Computed values

When BaCa2As2 in P-3m1 is calculated with PET-OMat-S (machine-learned potential), the shear modulus (Hill average) is 21.29 GPa, the Young's modulus (Hill average) is 53.18 GPa, the elastic constant C11 is 64.22 GPa, the elastic constant C12 is 27.67 GPa, the elastic constant C13 is 21.53 GPa and the elastic constant C33 is 51.23 GPa.
We ran LDA on BiMn2ScO6 in R3 and found that its largest spin moment on one atom is 4.277 μB.
We ran LDA on ordered Sc0.5In0.25Al0.25N in C2/m, #12 (strained +2.25% in shear between [010] and [100]) and found that its computed band gap is 1.46 eV.
We ran r2SCAN on NaCl-type sodium bromide and found that its density is 3.265 g/cm³, its mean distance to the nearest neighbour is 2.969 Å, its lattice constant a is 5.937 Å and its mean distance from the Na site to its 6 nearest neighbours is 2.969 Å. Experiment gives it a density of 3.203 g/cm³ (cubic, 298 K) and a = 5.97 Å (rock-salt, 298 K).